Formula  Space group  Method  Mixing enthalpy with respect to C2/m Bi₂AsS₂ and C2/m Bi₂AsSe₂ [meV per atom]
ordered Bi₂AsSe₁.₅S₀.₅  Cm  PBEsol0  1.273
ordered Bi₂AsSe₀.₅S₁.₅  Cm  PBEsol0  4.149
Bi₂AsSeS  C2/m  TM  0.548